DFT results

r²SCAN gives Cu5 Mo2 Ti3 (P3m1) (at 10 gigapascals) an electronic DOS in a window of about ±0.2 eV centered on the Fermi energy of 0.866 states/eV per atom.
GGA-PBEsol predicts that Cd5 Ga3 (Pmmm) ((010)-plane biaxial strain: +2%) (remark: doubtful) has an electronic DOS in a window of about ±0.2 eV centered on the Fermi energy of 0.339 states/eV per atom and an E_strain of 3.946 meV atom⁻¹.
LAK predicts that Al1 Nb1 (P-6m2) has an electronic DOS in a window of about ±0.2 eV centered on the Fermi energy of 0.527 states/eV per atom and a mean magnitude of the group velocity on the Fermi surface of 5.578 10⁵ m/s.
LDA gives Al1 Au1 Cu1 Pt1 (Pmmm) (at 9 gigapascals) an electronic DOS in a window of about ±0.2 eV centered on the Fermi energy of 0.371 states/eV per atom.
r2SCAN+D4 gives Ag1 Li1 Mg2 (Fm-3m) an electronic DOS in a window of about ±0.2 eV centered on the Fermi energy of 0.317 states/eV per atom and a mean magnitude of the group velocity on the Fermi surface of 11.04 10⁵ m/s.
r²SCAN predicts that Cr6FeNi (Pm-3) has an electronic DOS in a window of about ±0.2 eV centered on the Fermi energy of 1.057 states/eV per atom, a spin polarisation near the Fermi level of -6.27 % and a highest spin moment of any atom of 2.172 Bohr magnetons.
GGA-PBE predicts that FeTaP2Cl2 (P-6m2) has an electronic DOS in a window of about ±0.2 eV centered on the Fermi energy of 0.423 states/eV per atom, a spin polarisation near the Fermi level of 15.68 % and a highest spin moment of any atom of 0.726 Bohr magnetons.
LDA+SOC predicts that SrCdSi3 (I4mm) has an electronic DOS in a window of about ±0.2 eV centered on the Fermi energy of 0.320 states/eV per atom.
rVV10 predicts that La1 Ru3 Si2 (P6/mmm) (constrained to the ThRu₃Si₂ lattice) has an electronic DOS in a window of about ±0.2 eV centered on the Fermi energy of 0.907 states/eV per atom.
GGA-PBEsol gives C1 Si1 Sn1 (Cm) an electronic DOS in a window of about ±0.2 eV centered on the Fermi energy of 0.201 states/eV per atom.
GGA-PBE gives Ge1 Si5 Ti1 W2 (I4mm) ((001)-plane biaxial strain: +3%) an electronic DOS in a window of about ±0.2 eV centered on the Fermi energy of 0.259 states/eV per atom.
r²SCAN gives Nb1 P1 (Fm-3m) (remark: doubtful) an electronic DOS in a window of about ±0.2 eV centered on the Fermi energy of 0.676 states/eV per atom and a mean magnitude of the group velocity on the Fermi surface of 7.441 10⁵ m/s.
AM05 predicts that La2 Sb1 (I4/mmm) has an electronic DOS in a window of about ±0.2 eV centered on the Fermi energy of 1.282 states/eV per atom.
MS2 predicts that bcc Mo has an electronic DOS in a window of about ±0.2 eV centered on the Fermi energy of 0.584 states/eV per atom, a mean magnitude of the group velocity on the Fermi surface of 8.136 10⁵ m/s, a polycrystalline shear modulus in the Voigt-Reuss-Hill approximation of 133.1 GPa, a VRH-averaged elastic modulus E of 344.4 GPa, a stiffness matrix element C11 of 497.1 GPa and a stiffness matrix element C12 of 168.2 GPa. In experiments on it, the shear modulus is 117 GPa (297 K), the Young's modulus is 330 GPa (bcc), the C11 is 460 GPa (bcc, single crystal, 298 K) and the C12 is 176 GPa (bcc, single crystal, 298 K).
LDA gives Ba2 O6 Sb1 Ta1 (P4/mmm) an electronic DOS in a window of about ±0.2 eV centered on the Fermi energy of 0.115 states/eV per atom.
rSCAN gives Zn3SeTe2 (P-3m1) an electronic DOS in a window of about ±0.2 eV centered on the Fermi energy of 0.320 states/eV per atom.
LDA predicts that Cl3 Hf1 (P6₃/mcm) (at 1 gigapascals) (remark: doubtful) has an electronic DOS in a window of about ±0.2 eV centered on the Fermi energy of 0.363 states/eV per atom.
GGA-PBEsol predicts that Li4AgInPb2 (R-3m) has an electronic DOS in a window of about ±0.2 eV centered on the Fermi energy of 0.324 states/eV per atom.
optB88-vdW gives Be1 Fe1 Ni2 (P4/mmm) ((001)-plane biaxial strain: +2.25%) an electronic DOS in a window of about ±0.2 eV centered on the Fermi energy of 0.566 states/eV per atom, a spin polarisation near the Fermi level of -25.64 % and a highest spin moment of any atom of 2.699 Bohr magnetons.
r²SCAN predicts that Hf1 N2 V1 (P4/mmm) (uniaxial [100] strain of -3.6%, laterally clamped) (remark: not the ground state) has an electronic DOS in a window of about ±0.2 eV centered on the Fermi energy of 0.336 states/eV per atom, a mean magnitude of the group velocity on the Fermi surface of 5.141 10⁵ m/s, a spin polarisation near the Fermi level of 36.77 % and a highest spin moment of any atom of 1.766 Bohr magnetons.
r²SCAN predicts that L12 LuAl₃ ((001) biaxial strain, ε∥ = +2%, ε⊥ = 0) has an electronic DOS in a window of about ±0.2 eV centered on the Fermi energy of 0.333 states/eV per atom, an E_strain of 9.334 meV atom⁻¹ and a mean biaxial stress (tension positive) of 3.903 GPa.
GGA-PBEsol predicts that GaCN2 (P63/mmc) has an electronic DOS in a window of about ±0.2 eV centered on the Fermi energy of 0.155 states/eV per atom.
r2SCAN+rVV10 gives Cr1 Nb1 S4 (P-6m2) ((0001)-plane biaxial strain: -1.2%) (remark: doubtful) an electronic DOS in a window of about ±0.2 eV centered on the Fermi energy of 0.410 states/eV per atom, an E_strain of 4.147 meV atom⁻¹ and a mean biaxial stress (tension positive) of -3.170 GPa.
GGA-PBEsol gives Al2 Cs1 Ge2 La1 (Pmm2) an electronic DOS in a window of about ±0.2 eV centered on the Fermi energy of 0.598 states/eV per atom.
PBEsol+U predicts that C1 In2 O1 Ti4 (P-3m1) ((0001)-plane biaxial strain: -1%) has an electronic DOS in a window of about ±0.2 eV centered on the Fermi energy of 0.497 states/eV per atom.
LDA gives N4 P1 Sc4 Ti1 (Cm) ((100)-plane biaxial strain: -1.5%) an electronic DOS in a window of about ±0.2 eV centered on the Fermi energy of 0.208 states/eV per atom.
r2SCAN+rVV10 predicts that VPtTe4 (P2/m) has an electronic DOS in a window of about ±0.2 eV centered on the Fermi energy of 0.431 states/eV per atom, a spin polarisation near the Fermi level of 24.11 % and a highest spin moment of any atom of 1.867 Bohr magnetons.
GGA-PBE predicts that ordered In₀.₅Ga₀.₅As (R-3m) ((0001)-plane biaxial strain: +1.6%) has an electronic DOS in a window of about ±0.2 eV centered on the Fermi energy of 0.557 states/eV per atom, a mean magnitude of the group velocity on the Fermi surface of 7.648 10⁵ m/s, an E_strain of 1.997 meV atom⁻¹ and a mean biaxial stress (tension positive) of 1.198 GPa.
GGA-PBEsol predicts that As2 B1 In1 (P3m1) has an electronic DOS in a window of about ±0.2 eV centered on the Fermi energy of 0.169 states/eV per atom and a mean magnitude of the group velocity on the Fermi surface of 3.996 10⁵ m/s.
LAK predicts that Mo1 Se6 Sn1 Ti1 (Cm) (remark: doubtful) has an electronic DOS in a window of about ±0.2 eV centered on the Fermi energy of 0.418 states/eV per atom.
PBE+D3(BJ) predicts that Mn2 Sb2 Te5 (P-3m1) (+0.75% uniaxial strain parallel to [11-20]) has an electronic DOS in a window of about ±0.2 eV centered on the Fermi energy of 0.274 states/eV per atom, a spin polarisation near the Fermi level of 12.35 %, a highest spin moment of any atom of 4.131 Bohr magnetons, an E_strain of 0.188 meV atom⁻¹ and a uniaxial stress (tension positive) of 0.370 GPa.
GGA-PBE gives P1 Ta1 (P-62m) an electronic DOS in a window of about ±0.2 eV centered on the Fermi energy of 0.341 states/eV per atom.